DFT results

When GaCd₂CuS₄ [I4̄2m] is calculated with PET-OMat-S (machine-learned potential), the bulk modulus B is 62 GPa.
We ran PET-OMAD-S (machine-learned potential) on Ca2AgN [Cmcm] and found that its bulk modulus B is 51 GPa.
When Co2PdNi4 [R-3m] is calculated with EAM (force field), the bulk modulus B is 174 GPa.
When Fe₄RuTi₅ [P4/mmm] is calculated with r²SCAN, the bulk modulus B is 210 GPa.
We ran PBEsol on Y₂SrO₄ [Cmcm] and found that its bulk modulus B is 127 GPa.
We ran PBEsol on Pt₅Te [C2/m] and found that its bulk modulus B is 229 GPa.
When Tl2HfCl4Br2 [C2/m] is calculated with PET-OMat-S (machine-learned potential), the bulk modulus B is 6 GPa.
When Al₆Sc₂Y [P6/mmm] is calculated with PET-OMat-S (machine-learned potential), the bulk modulus B is 78 GPa.
When InRuLa₃ [P6₃/mmc] is calculated with PET-OMat-S (machine-learned potential), the bulk modulus B is 36 GPa.
When ordered Ta₀.₆₂₅Nb₀.₃₇₅ [P4/mmm] is calculated with PBEsol, the bulk modulus B is 198 GPa.
We ran PBEsol on In₃Pd₇ [C2/m] and found that its bulk modulus B is 164 GPa.
When Hf3TiMo4N4 [I4mm] is calculated with r²SCAN, the bulk modulus B is 266 GPa.